Computed values

HSE06 ΔSCF on r2SCAN geometries run on amorphous multicomponent oxide with In, Ga and Zn cations in a mole ratio of 10:1:1, O atom (of those within 4 Å) whose 1s level changes most at an O vacancy holding one H (charge +1) (remark: not checked against measurements; a learned potential made the glass; without the cell's charged background, about 0.2 eV higher per unit of positive charge; some sites aren't minima in HSE06) finished: mean O 1s core-level binding-energy shift over 21 sites (relative to the O mean in the defect-free film) = 0.26 eV, O 1s chemical shift with respect to the average O 1s binding energy in the defect-free film, lowest of 21 sites = -0.49 eV, highest of 21 site-resolved oxygen 1s binding-energy shifts, with the oxygen mean in the defect-free film taken as zero = 0.89 eV, average O 1s binding energy shift of the 7 O atoms coordinated by 3 In, with respect to the O average in the defect-free film = 0.00 eV, average O 1s binding energy shift of the 4 O atoms coordinated by 4 In, with respect to the O average in the defect-free film = 0.21 eV
harmonic transition-state theory on r2SCAN+rVV10//rev-vdW-DF2 run on the reaction H2O* → OH* + H* on Ir(111) precovered with 2.9 CH2CHCH2 per nm², 1.03 nm² cell (remark: the same calculation in rev-vdW-DF2 missed its lab check on clean surfaces' barriers) finished: log10(kf/s⁻¹) at 200 °C = 6.0, log10(kf/s⁻¹) at 300 °C = 6.8, log10(kf/s⁻¹) at 400 °C = 7.3, log10 of the reverse rate constant in s⁻¹ at 300 °C, per site at unit coverages = 6.4
r2SCAN ΔSCF run on zinc-blende gallium(III) arsenide (space group F-43m), beryllium–selenium defect pair (Be_Ga–Se_As), charge 0, atom: Ga with 3 As at 2.44 to 2.45 Å and 1 Se at 2.55 Å, 2.6 Å from the defect (remark: such values missed their lab check, which had only other elements; one k-point can split like atoms by about 0.3 eV) finished: Ga 2p core-level shift (CLS) referenced to the ideal bulk crystal = 0.33 eV, Ga 2p initial-state CLS vs. defect-free bulk = 0.29 eV, final-state term of the Ga 2p CLS (referenced to the defect-free bulk) = 0.04 eV
RPBE//rev-vdW-DF2 run on the reaction CHC(C)NH* → CHC(C)N* + H* on Co/Si-terminated CoSi2(110) finished: activation energy from the adsorbed reactant = 1.11 eV
ωB97M-V//ωB97X-D3(BJ) run on gaseous Zr(tBu)(OMe)3, name: (tert-butyl)trimethoxozirconium (remark: the ion is at best metastable) finished: Zr 4d weight in the excess-electron MO of the relaxed anion = 60 %, Zr 5s weight in the excess-electron MO of the relaxed anion = 25 %, O 2p weight in the excess-electron MO of the relaxed anion = 4 %, fraction of the relaxed anion's excess-electron orbital outside the occupied free-atom shells = 7 %, root-mean-square radius of the excess electron's orbital at the optimized anion geometry = 2.1 Å
optB88-vdW//rev-vdW-DF2 run on reaction Al(dmap)(CH3)2* → Al(dmap)(CH3)* + CH3* on Al-terminated θ-CuAl2(001) precovered with 3.3 dmap per nm², 1.83 nm² cell, dmap: 1-dimethylamino-2-propoxide (remark: the same calculation in rev-vdW-DF2 missed its lab check on clean surfaces' barriers; the surface itself rearranges; the layer rearranges into a higher form than its reference, and a lower one may exist) finished: activation energy from the adsorbed reactant = 2.26 eV, reverse activation energy relative to the separately adsorbed products = 0.99 eV, transition-state energy referenced to the vapor-phase reactant = 1.41 eV
ωB97X-D3(BJ) run on transition state of the gas-phase ligand exchange Mo(N(CH3)2)4 + SiH2I2 → Mo(N(CH3)2)3I + SiH2IN(CH3)2, singlet path, step 2 of 2 finished: imaginary frequency magnitude = 72 1/cm, sum of Hirshfeld atomic charges Σq over the fragment from reactant 1 = 0.21 e
HSE06 ΔSCF on r2SCAN+rVV10 geometries run on hydroxylated (-111) surface of monoclinic HfO2 (2.3 terminal OH/nm², 2.3 bridging OH/nm², 2.3 H2O/nm²), C atom (in C5H7O2; bonded to O and 2 C; one of 2 alike) of reacted acetylacetone (enol) (split into C5H7O2 (on Hf) and H (on O)), coverage 0.76 per nm² (remark: its lab check passed, but had no case like this; other products may be lower) finished: C 1s binding energy (referenced to the vacuum level of the adsorbate-free surface, calibrated to one measured line) = 292.05 eV
rev-vdW-DF2 run on CHCHCCH(O)CH2CH2CC adsorbed on Rh(100) finished: total net Bader charge summed over the adsorbate atoms = -1.17 e, work function change upon adsorption at one adsorbate per 1.16 nm² = -0.90 eV, highest harmonic vibrational frequency of the adsorbate = 2987 1/cm
harmonic transition-state theory on optB88-vdW//rev-vdW-DF2 run on the reaction Al(CH3CH(CH2)CH3)2(Cp)* → Al(CH3CH(CH2)CH3)(Cp)* + CH3CH(CH2)CH3* on Al/Co-terminated CoAl(110) (remark: the same calculation in rev-vdW-DF2 missed its lab check on barriers; an adsorbate's ring lies on the surface, and has nearly left its metal) finished: log10(kf/s⁻¹) at 200 °C = 7.9, log10(kf/s⁻¹) at 300 °C = 8.7, log10(kf/s⁻¹) at 400 °C = 9.3
rev-vdW-DF2 run on the reaction Al(CH3)3* → Al(CH3)2* + CH3* on Mo(110) precovered with 6.2 O per nm², 1.12 nm² cell (remark: this method missed its lab check on clean surfaces' barriers; an adsorbed state may be short-lived) finished: activation energy from the adsorbed reactant = 0.05 eV
HSE06 + transition-state theory with r2SCAN prefactors run on interstitial H in amorphous In-Zn-O with an In/Zn atomic ratio of 1/2, 156-atom sample no. 7 (remark: a learned potential made the glass; the activation energy is too high, to judge by measurements; corrected for the glass's own relaxation) finished: log₁₀(D / cm² s⁻¹) in charge state +1 at 100 °C = -15.4, log₁₀(D / cm² s⁻¹) in charge state +1 at 200 °C = -12.5, log₁₀(D / cm² s⁻¹) in charge state +1 at 300 °C = -10.6, log₁₀(D / cm² s⁻¹) in charge state +1 at 400 °C = -9.2